First-principles data

| Compound | Space group | System | Functional | Remark | Result |
|---|---|---|---|---|---|
| α-Al2O3(1-102) fluorinated to 8.2 terminal F and 8.2 bridging F per nm² | - | etch step *AlF + *O + HF(g) + HF(g) → *AlF-F + *O-H + HF(g), where F is shared with Al (HF splitting its H-F bond over AlF and O, with a second HF as the proton's relay), at a site with one Al that starts bonded to O at 1.83, O at 1.85, O at 1.88, O at 1.94, O at 2.00 and F at 1.93 Å, 1.22 nm² cell | HSE06-D3(BJ)//r²SCAN+rVV10 | not checked against measurements; the surface is metastable, as it has a lower form | co-adsorption energy of both molecules before reaction (negative if bound) -2.04 eV |
| C_i near SiO2/4H-SiC on the polar (0001) and (0001̄) faces (model 3) | - | 3.6 Å into the 4H-SiC from interface 2, the C face, (000-1), of 4H-SiC against SiO2, bonded to 1 C + 3 Si at charge +2, bonded to 1 C + 3 Si at charge -2 | TASK | one site in one model; the same calculation in HSE06 missed its lab check | effective correlation energy U (charge +1) 0.65 eV |
| otherwise H-terminated Ge(110) | - | band of the bend of GeH bonded to three Ge (2 modes per cell) beside the reacting site before the step AsH3(g) → AsH2* + H* (at two bonded surface atoms (bare Ge and bare Ge)), 1.4 nm² supercell | r²SCAN+rVV10 | not checked against measurements | infrared intensity (per cell, field normal to the surface) 1.5 km/mol |
| reaction AlH2(Cp)* → AlH(Cp)* + H* on Al-terminated NiAl(100) | - | - | harmonic transition-state theory on optB88-vdW//rev-vdW-DF2 | the same calculation in rev-vdW-DF2 missed its lab check on barriers; an adsorbate's ring lies on the surface, and has nearly left its metal | log10 of the forward rate constant in s⁻¹ (200 °C) 6.7; log10 of the forward rate constant in s⁻¹ (300 °C) 7.9; log10 of the forward rate constant in s⁻¹ (400 °C) 8.8; log10 of the backward rate constant in s⁻¹ (300 °C, per site at unit coverages) 6.3 |
| amorphous InGaZnO4 (cooled at 3 K/ps) | - | O atom (bonded to 1 Ga and 3 Zn; 3.97 Å from the defect) at an O vacancy holding one H (charge +1; as H on metal; the missing O was bonded to 2 In and 2 Zn; nearest metals Zn at 1.9 Å, In at 2.0 Å, Zn at 2.3 Å, In at 2.4 Å and Ga at 3.4 Å) | LAK on r²SCAN geometries | such values missed their lab check; a learned potential made the glass; the sign means little, as η is near 1 | quadrupole coupling C_Q of ¹⁷O -2.78 MHz |
| Ru | P6_3/mmc, No. 194 | Ni-O pair (Ni on Ru's site and interstitial O), supercell of 96 sites, pair distance 3.11 Å, 2 shared host neighbours, O with 4 neighbouring Ru | RPBE on rescaled r²SCAN geometries | not checked against measurements | binding energy (positive if they attract) 0.073 eV |
| wurtzite GaN | P63mc | Ca on Ga's site next to Sn on Ga's site, charge +1, spin 1/2, about C1 symmetry, nucleus: N with 4 Ga at 1.92 to 1.96 Å, 2.87 Å from the atom with the most spin | r²SCAN on HSE06 geometries | - | quadrupole coupling eQVzz/h of ¹⁴N 0.28 MHz; net spin on the atom (in its Voronoi cell) 0.068 electrons |
| amorphous Si4O5N2 network | - | reaction Si-O + HCl → Si-Cl + H-O of one molecule with one Si-O bond, one bond chosen for a low TS, 1.63 Å long, coordination 3 O + 1 N at the attacked Si and 2 Si at the leaving O, angle at that O 131° | r²SCAN+rVV10 | a learned potential made the glass; the attacked bond doesn't fully break | zero-point correction to the reaction energy (from the free gas and the empty glass) 0.14 eV |